First-principles data

When a Na interstitial defect in B1 MgO (lowest-energy structure on the migration pathway) is calculated with HSE06 (remark: a rival form or path lies close; not checked against measurements), the one third of the trace of the isotropic elastic dipole tensor, Tr(P)/3, in the +1 charge state with the Fermi energy at the valence-band edge (positive if the defect expands the lattice) is 21.1 eV.
When a Pd-on-Ru substitution in B2 AlRu is calculated with r2SCAN (remark: not checked against measurements), the isotropic elastic dipole (positive for lattice expansion) is 1.4 eV.